Computed values

compound, symmetry, system, functional, remark, result
"reaction of SiH2(SiH3)-SiH3 with H2O2/NH3 in water (Si-Si bond oxidation, silicon cluster model)", -, "3 further explicit waters, etchant at 1 mol/L, its parts already together, multistep oxidation", ωB97M-V/SMD//B3LYP-D4, this method missed its lab check, "electronic energy ΔE of the prereaction complex referenced to the free reactants -23.7 kJ mol⁻¹; ΔE_elec of TS1 (Si–O formation, H transfer) vs. separated reactants 0.2 kJ mol⁻¹; electronic energy of the intermediate adduct with respect to the isolated reactants -6.8 kJ mol⁻¹; electronic energy of the second transition state relative to the separated reactants (Si-O forms, Si-Si breaks and O-O breaks) 27.4 kJ/mol; ΔE_elec of the product complex vs. separated reactants -528.2 kJ mol⁻¹"
Rh(211) with adsorbed RhO(CH2CHCH2), -, -, rev-vdW-DF2, -, "nearest-neighbour distance from adsorbate Rh to surface Rh 2.60 angstrom; shortest C-Rh distance (adsorbate C, surface Rh) 2.15 angstrom; shortest H-Rh distance (adsorbate H, surface Rh) 1.93 angstrom; shortest O-Rh distance (adsorbate O, surface Rh) 2.00 angstrom; intramolecular C–H bond length of the adsorbed species 1.15 angstrom; largest C-C bond length inside the adsorbate 1.48 angstrom"
"Si(100)-(2×1), with one H on each dimer atom", -, "reaction Si-H* + SiMe3(NMe2) → Si-NMe2* + SiHMe3 (ligand's swap with surface hydrogen), 1.18 nm² cell", ωB97M-V//r2SCAN+rVV10 with a CCSD(T) cluster correction, not checked against measurements, "adsorption energy prior to reaction, negative for binding -0.51 eV; energy change on going from the separated reactants to the separated products -0.05 eV; ΔE_rxn from the separated reactants to the adsorbed products, prior to desorption -0.41 eV; desorption energy E_des (gaseous product) 0.36 eV"
Hf2Ge, I4/mcm, r2SCAN structure, LAK, -, average Fermi velocity 5.95 ×10⁵ m/s